{"formula": "tetragonal Ir3Ge (iridium germanide)", "sg": "I4/mcm, #140", "case": "neutral V_{Ge} center, supercell of 32 atoms", "xc": "rMS-RPBEl", "density of electronic states g(E) within roughly 0.4 eV on either side of the Fermi level [states/eV per atom]": 0.825}
{"formula": "A15 AlV3", "case": "In_{Al} center, 1 in every 8 substituted", "xc": "r2SCAN meta-GGA", "density of electronic states g(E) within roughly 0.4 eV on either side of the Fermi level [states/eV per atom]": 1.366}
{"formula": "Nb5Te4", "sg": "I4/m", "case": "Ni substituting for Nb (7-fold site), 1 in 15", "xc": "r2SCAN meta-GGA", "density of electronic states g(E) within roughly 0.4 eV on either side of the Fermi level [states/eV per atom]": 0.537}
{"formula": "tetragonal intermetallic HfNbZn2", "sg": "P4/mmm, #123", "case": "Ti_{Hf} center, 1 in every 8 substituted", "xc": "r2SCAN+SOC", "density of electronic states g(E) within roughly 0.4 eV on either side of the Fermi level [states/eV per atom]": 0.577}
{"formula": "Sc4Ga3Ge", "sg": "Pmm2", "xc": "r2SCAN+rVV10", "density of electronic states g(E) within roughly 0.4 eV on either side of the Fermi level [states/eV per atom]": 0.656}
{"formula": "IrGe2", "sg": "Fm-3m", "case": "neutral Ir vacancy, 24-atom cell", "xc": "r2SCAN meta-GGA", "density of electronic states g(E) within roughly 0.4 eV on either side of the Fermi level [states/eV per atom]": 0.431}
{"formula": "rhombohedral Ta2Nb4MoC7 (tantalum niobium molybdenum carbide)", "sg": "R-3m, #166", "xc": "HSE06 hybrid DFT", "density of electronic states g(E) within roughly 0.4 eV on either side of the Fermi level [states/eV per atom]": 0.305}
{"formula": "Zr6IrTe2", "sg": "P31m", "xc": "DFT (PBEsol)", "density of electronic states g(E) within roughly 0.4 eV on either side of the Fermi level [states/eV per atom]": 0.709}
{"formula": "MoCuO4-III", "case": "vanadium at the Cu position, 1 in every 4 substituted", "xc": "DFT (PBEsol)", "remark": "not the ground state; doubtful", "density of electronic states g(E) within roughly 0.4 eV on either side of the Fermi level [states/eV per atom]": 0.374, "total magnetic moment per cell [μB]": 0.002}
{"formula": "monoclinic intermetallic Pd5Ag", "sg": "C2/m, #12", "xc": "r2SCAN+SOC", "density of electronic states g(E) within roughly 0.4 eV on either side of the Fermi level [states/eV per atom]": 1.389}
{"formula": "Y4GeBi2Te", "sg": "P2/m", "case": "Sb substituting for Te, 1 in 4", "xc": "HSE06 hybrid DFT", "density of electronic states g(E) within roughly 0.4 eV on either side of the Fermi level [states/eV per atom]": 0.160}
{"formula": "tetragonal intermetallic HfCrPt6", "sg": "P4/mmm, #123", "case": "Nb_{Hf} center, 1 in every 4 substituted", "xc": "r2SCAN meta-GGA", "density of electronic states g(E) within roughly 0.4 eV on either side of the Fermi level [states/eV per atom]": 0.776, "DOS spin polarization near EF [%]": 45.15, "total magnetic moment per cell [μB]": 13.19, "largest local spin magnetic moment μ_spin [μB]": 3.433}
{"formula": "φ-In2Ag", "sg": "I4/mcm, #140", "case": "Fe_{Ag} center, 1 in every 8 substituted", "xc": "DFT-LDA", "density of electronic states g(E) within roughly 0.4 eV on either side of the Fermi level [states/eV per atom]": 0.497, "DOS spin polarization near EF [%]": -20.70, "total magnetic moment per cell [μB]": 2.301, "largest local spin magnetic moment μ_spin [μB]": 2.438}
{"formula": "A15 Nb3Ge", "case": "Li_{Ge} center, 25% Li doping", "xc": "TM", "remark": "doubtful: the average over energy may be far from the value at the Fermi level itself, and can even change the other way", "density of electronic states g(E) within roughly 0.4 eV on either side of the Fermi level [states/eV per atom]": 1.164}
{"formula": "Cr3Si-type SnMo3", "case": "Y_{Sn} center, 1 in every 8 substituted", "xc": "DFT (PBEsol)", "density of electronic states g(E) within roughly 0.4 eV on either side of the Fermi level [states/eV per atom]": 0.596}
{"formula": "tetragonal HfIrNi2Ge2 (hafnium iridium nickel germanide)", "sg": "P4mm, #99", "xc": "HSE06 hybrid DFT", "density of electronic states g(E) within roughly 0.4 eV on either side of the Fermi level [states/eV per atom]": 0.474}
{"formula": "cubic intermetallic Li2RhAl", "sg": "F-43m, #216", "xc": "r2SCAN meta-GGA", "density of electronic states g(E) within roughly 0.4 eV on either side of the Fermi level [states/eV per atom]": 0.287}
{"formula": "rhombohedral Ti8C4NO3", "sg": "R-3m, #166", "xc": "r2SCAN+rVV10", "density of electronic states g(E) within roughly 0.4 eV on either side of the Fermi level [states/eV per atom]": 0.370}
{"formula": "L12 Ni3Ge", "sg": "Pm-3m", "case": "Sb substituting for Ni, 1 in 24", "xc": "r2SCAN+rVV10+SOC", "remark": "doubtful: the average over energy may be far from the value at the Fermi level itself, and can even change the other way", "density of electronic states g(E) within roughly 0.4 eV on either side of the Fermi level [states/eV per atom]": 0.617}
{"formula": "trigonal intermetallic Y3ZnGa2", "sg": "P-3m1, #164", "case": "neutral V_{Y} center (next to 7 Ga and 1 Zn), supercell of 36 atoms", "xc": "r2SCAN meta-GGA", "density of electronic states g(E) within roughly 0.4 eV on either side of the Fermi level [states/eV per atom]": 0.558}
{"formula": "cubic intermetallic BaInBi4", "sg": "F-43m, #216", "xc": "SCAN+rVV10", "density of electronic states g(E) within roughly 0.4 eV on either side of the Fermi level [states/eV per atom]": 0.441}
{"formula": "rhombohedral V5Al2C3 (vanadium aluminum carbide)", "sg": "R-3m, #166", "case": "neutral Vac_{V} center (site 3 of 3), supercell of 40 atoms", "xc": "HISS", "density of electronic states g(E) within roughly 0.4 eV on either side of the Fermi level [states/eV per atom]": 0.323}
{"formula": "tetragonal intermetallic Fe3Pt4Cu", "sg": "P4/mmm, #123", "xc": "HISS", "density of electronic states g(E) within roughly 0.4 eV on either side of the Fermi level [states/eV per atom]": 0.279, "DOS spin polarization near EF [%]": -23.63, "largest local spin magnetic moment μ_spin [μB]": 3.557}
{"formula": "trigonal Ti3Zr3Ge2Si", "sg": "P31m, #157", "xc": "r2SCAN meta-GGA", "density of electronic states g(E) within roughly 0.4 eV on either side of the Fermi level [states/eV per atom]": 0.644}